Calculated properties

crystal, system, theory, d_min(As-Mo) at the As solute [Å], atoms-in-molecules (AIM) charge of the As solute atom [e], V_Voronoi of the As solute [Å^3]
As at the bcc Mo Σ9 (114)[11̄0] symmetric tilt GB, "most stable site, solute coverage of 1 atom per 0.84 nm²", r2SCAN meta-GGA, 2.55, -1.03, 14.8